Task: estimate the DFT (r2SCAN) result for MgLuNO (Pmma).
Answer: direction-averaged hole mass m_h (harmonic mean) 0.499 m_0

Q: What does r²SCAN+D3(BJ) give for MoWS6 (P4cc)?
A: The direction-averaged hole mass m_h (harmonic mean) is 1.347 m_0 and the highest Γ-point phonon frequency of the simulation cell is 566.0 1/cm.

Q: What does MGGAC give for Ba2WMoO8 (I-4) (remark: doubtful)?
A: The direction-averaged hole mass m_h (harmonic mean) is 3.485 m_0.

Q: What does optB88-vdW give for Li3MoS3F3 (R3)?
A: The direction-averaged hole mass m_h (harmonic mean) is 0.392 m_0.

Task: estimate the HLE16 result for CsK3BeBi2 (R3m) (remark: doubtful).
Answer: direction-averaged hole mass m_h (harmonic mean) 2.738 m_0

Task: estimate the DFT (PBEsol) result for Cd5ZnSe2Te4 (P3m1) (remark: doubtful: the gap is so narrow that the bands may be inverted).
Answer: direction-averaged hole mass m_h (harmonic mean) 0.133 m_0

Q: What does TASK give for GaAlB3N5 (R3m)?
A: The direction-averaged hole mass m_h (harmonic mean) is 0.966 m_0.

Task: estimate the AM05 result for AlAsO4 (P2/c).
Answer: direction-averaged hole mass m_h (harmonic mean) 1.808 m_0

Task: estimate the GAM result for NaHgSbO4 (I-4) (remark: doubtful).
Answer: direction-averaged hole mass m_h (harmonic mean) 5.087 m_0

Task: estimate the DFT (PBEsol) result for K2Bi2O5 (P1) (remark: doubtful).
Answer: direction-averaged hole mass m_h (harmonic mean) 3.565 m_0

Task: estimate the PBEsol+D3(BJ) result for Cu2GaBSe4 (I-4).
Answer: direction-averaged hole mass m_h (harmonic mean) 0.395 m_0

Task: estimate the r²SCAN+D3(BJ) result for LaY3TeSe3At4 (Cm) (remark: doubtful).
Answer: direction-averaged hole mass m_h (harmonic mean) 0.724 m_0

Task: estimate the DFT (PBEsol) result for BaSr2S3 (Immm).
Answer: direction-averaged hole mass m_h (harmonic mean) 0.735 m_0

Task: estimate the DFT (PBEsol) result for CsAlC2S6 (R-3).
Answer: direction-averaged hole mass m_h (harmonic mean) 1.379 m_0, G_H 13.16 GPa, aggregate Young's modulus Y (VRH) 34.25 GPa, elastic tensor component C11 68.85 GPa, elastic tensor component C12 13.27 GPa and elastic tensor component C13 15.25 GPa

Q: What does mBJ give for SrCF (C2/m) (remark: doubtful)?
A: The direction-averaged hole mass m_h (harmonic mean) is 4.292 m_0.

Q: What does optPBE-vdW give for HfAuAl (F-43m) (remark: doubtful)?
A: The direction-averaged hole mass m_h (harmonic mean) is 1.061 m_0.

Q: What does DFT (PBEsol) give for Cs2NaGaI4 (P2/m)?
A: The direction-averaged hole mass m_h (harmonic mean) is 0.967 m_0, the G_H is 6.21 GPa, the aggregate Young's modulus Y (VRH) is 16.21 GPa, the ν (Hill average) is 0.305 and the longitudinal acoustic velocity (polycrystalline average) is 2.306 km/s.

Q: What does DFT (r2SCAN) give for Cd5STeSe3 (P1)?
A: The direction-averaged hole mass m_h (harmonic mean) is 0.272 m_0, the highest Γ-point phonon frequency of the simulation cell is 260.4 1/cm and the mixing enthalpy with respect to I-4 Cd5STe4 and I-4 Cd5SSe4 is 4.742 meV/atom.

Q: What does DFT (LDA) give for Rb2CdZnF6 (Fm-3m) (remark: doubtful)?
A: The direction-averaged hole mass m_h (harmonic mean) is 1.027 m_0.

Q: What does HSEsol give for BaMgC2O6 (R-3) (remark: doubtful)?
A: The direction-averaged hole mass m_h (harmonic mean) is 2.026 m_0.

Q: What does r²SCAN+rVV10 give for Al2GaB2P5 (Cm)?
A: The direction-averaged hole mass m_h (harmonic mean) is 0.325 m_0 and the mixing enthalpy with respect to Imm2 Al3B2P5 and Imm2 Ga3B2P5 is -1.301 meV/atom.

Task: estimate the mBJ result for ScSbO4 (Cmmm).
Answer: direction-averaged hole mass m_h (harmonic mean) 2.198 m_0

Q: What does MVS give for ScTaO4 (C2/m) (remark: doubtful)?
A: The direction-averaged hole mass m_h (harmonic mean) is 6.520 m_0.

Q: What does mBJ give for Ti3Pt3Ge2Sn (I-4m2)?
A: The direction-averaged hole mass m_h (harmonic mean) is 0.707 m_0.

Q: What does DFT (LDA) give for Mo2SnPbO8 (P21)?
A: The direction-averaged hole mass m_h (harmonic mean) is 2.619 m_0.

Task: estimate the rev-vdW-DF2 result for CdPb3SSeTe2 (Cm).
Answer: direction-averaged hole mass m_h (harmonic mean) 0.145 m_0

Task: estimate the optB88-vdW result for KIrSe2 (P-3m1).
Answer: direction-averaged hole mass m_h (harmonic mean) 0.977 m_0, G_H 31.05 GPa, aggregate Young's modulus Y (VRH) 79.32 GPa, elastic tensor component C11 112.1 GPa and elastic tensor component C12 43.86 GPa

Task: estimate the DFT (r2SCAN) result for KCuS (P-6m2) (remark: doubtful).
Answer: direction-averaged hole mass m_h (harmonic mean) 0.437 m_0

Q: What does DFT (PBEsol) give for Li2GaVO4 (I-4) (remark: doubtful)?
A: The direction-averaged hole mass m_h (harmonic mean) is 4.426 m_0.

Q: What does AK13 give for In2GaAs2P (Cm)?
A: The direction-averaged hole mass m_h (harmonic mean) is 0.186 m_0.

Task: estimate the DFT (r2SCAN) result for LiSrSb (P63/mmc).
Answer: direction-averaged hole mass m_h (harmonic mean) 0.239 m_0 and median optical excitation energy 3.451 eV

Task: estimate the AK13 result for ZnAlSbTe (R3m).
Answer: direction-averaged hole mass m_h (harmonic mean) 0.269 m_0